Computed values

[r2SCAN on r2SCAN+rVV10 geometries] hydroxylated monoclinic HfO2(-111), with 2.3 terminal OH and 2.3 bridging OH per nm², surface Hf atom (bonded to 6 O, and to Cl of the adsorbate; 1.5 Å below the adsorbate-free surface's top heavy atom) beside intact adsorbed GeCl4, coverage 0.76 per nm² (remark: at best metastable, as a reacted form is lower): Bader charge of Hf (ground state) = 2.63 e, Bader charge of Hf (with the core hole, counting its charge) = 2.75 e
[r2SCAN meta-GGA] m-HfO₂(010) clad between Pt(111) electrode layers, Hf atom (bonded to 5 O at 1.99 to 2.25 Å, 1 F at 2.11 Å and 1 Pt at 3.20 Å; bonded to the added F; 3.0 Å into the monoclinic HfO2(010) from the electrode's outer plane) at F on O's site (2.4 Å into the monoclinic HfO2(010) from the electrode's outer plane) in a stack (remark: one small model of the interface): Bader charge of Hf (ground state) = 2.67 e, gain of electrons on the atom with a core hole (in the bands within about 1 eV of the Fermi level) = 0.18
[r2SCAN on r2SCAN+rVV10 geometries] MgO(111) after surface hydroxylation, with 13.1 OH/nm² in bridging positions, Hf atom (bonded to 4 N, and to O of the surface) of intact adsorbed Hf(NMe2)4, adsorption density 1.09 nm⁻²: Bader charge of Hf (ground state) = 2.40 e, Bader charge of Hf (with the core hole, counting its charge) = 2.39 e, adsorbate's gain of Bader electrons with the core hole (which overstates the charge transfer) = 0.17
[r2SCAN meta-GGA] Ti2AlC in P63/mmc, Hf on Ti's site: Bader charge of Hf = 1.51 e, magnetic moment of Hf = 0 μB, relaxation volume = 5.9 Å³, shortest Hf-C distance = 2.20 Å
[r2SCAN meta-GGA] interstitial Hf in amorphous Ti₄₂Si₈N₅₀, initially placed in the largest voids and relaxed, averaged over sites (remark: a learned potential made the glass): Bader charge of Hf (at the easiest hop's saddle) = 1.86 e, Bader volume of Hf (at the easiest hop's saddle) = 13.6 Å³, magnetic moment of Hf (at the easiest hop's saddle) = 0 μB, distance from Hf to its nearest atom (at the easiest hop's saddle) = 2.08 Å
[r2SCAN meta-GGA] AlN, (Ca(Al)–Hf(Al)) defect complex, charge 0, atom: Hf with 5 N at 1.98 to 2.84 Å, part of the defect: Bader charge of Hf (ground state) = 2.21 e
[r2SCAN on r2SCAN+rVV10 geometries] hydroxylated anatase TiO2(001), with 4.7 terminal OH per nm², Hf atom (bonded to 3 N and 5 C) of intact adsorbed HfCp(NMe2)3, coverage 0.78 per nm² (remark: the real surface's full reconstruction is left out; at best metastable, as a reacted form is lower): Bader charge of Hf (ground state) = 2.27 e, Bader charge of Hf (with the core hole, counting its charge) = 2.21 e, adsorbate's gain of Bader electrons with the core hole (which overstates the charge transfer) = 0.13